{"compound": "Ga_Ti substitutional defect in amorphous TiB2", "system": "average over sites", "method": "PBEsol on r2SCAN geometries", "remark": "not checked against measurements; a learned potential made the glass; some hops end in hardly any well; some hops differ from the host atom's; sites were chosen for an easy hop of the host's atom", "activation energy of the vacancy hop relative to Ti's own (barrier difference less binding) [eV]": -1.34}
{"compound": "B_Ti substitutional defect in amorphous Ru50Ti50", "system": "average over sites", "method": "RPBE on r2SCAN geometries", "remark": "the same calculation in r2SCAN missed its lab check; a learned potential made the glass; only 1 site gave a value; sites were chosen for an easy hop of the host's atom", "activation energy of the vacancy hop relative to Ti's own (barrier difference less binding) [eV]": -1.22}